Simulation summary

Ru2Mg3 (#213), (001)-oriented surface, d_slab = 5.2 Å by PET-OMAD-S (machine-learned potential) => γ_surf 1.47 J/m²
c-elemental silicon, P on a lattice site, dopant: P, 1.85% by DFT-PBEsol => a-axis length 5.433 Å, average distance from the dopant site to its 4 nearest neighbors 2.353 Å, atomic volume change ΔΩ/Ω_0 -0.419 %